{"compound": "tetragonal Hf₂ZrNi₄Sb₄", "space_group": "I4̄2m, No. 121", "system": "free carriers (electrons)", "method": "r2SCAN + SOC", "remark": "The undoped crystal's own electrons and holes change the coefficient by 10 μV/K or more up to 10¹⁸ per cm³ at 600 K and up to 10¹⁹ at 900 K, and the second set's often at heavier doping and lower temperature too. Those values hang on the gap, and on giving electrons and holes the same relaxation time. HSE06 gives these bands a gap of 0.87 eV", "absolute Seebeck coefficient S(T = 300 K) at doping level N = 1e+18 cm⁻³ [μV K⁻¹]": -579, "absolute Seebeck coefficient S(T = 300 K) at doping level N = 1e+19 cm⁻³ [μV K⁻¹]": -381, "absolute Seebeck coefficient S(T = 300 K) at doping level N = 1e+20 cm⁻³ [μV K⁻¹]": -192, "absolute Seebeck coefficient S(T = 300 K) at doping level N = 1e+21 cm⁻³ [μV K⁻¹]": -62}